Calculated properties

PdLi2Ge (space group F-43m, #216), wavelength: 633, thickness: 10 by DFT (PBEsol) → a* (CIE 1976 L*a*b*) -6, CIELAB yellow-blue coordinate b* 47, CIELAB chroma C*ab 47, total solar absorptance of a smooth, flat surface 21 %, visible light transmission (VLT) at 10 nm film thickness 71 %, width of the energy window where the principal components of Re ε differ in sign 0.00 eV
KSmB12 (space group Fm-3m), wavelength: 633, thickness: 10 by DFT (PBEsol) → a* (CIE 1976 L*a*b*) 0.00, CIELAB yellow-blue coordinate b* 1, CIELAB chroma C*ab 1, total solar absorptance of a smooth, flat surface 70 %, visible light transmission (VLT) at 10 nm film thickness 46 %, width of the energy window where the principal components of Re ε differ in sign 0.00 eV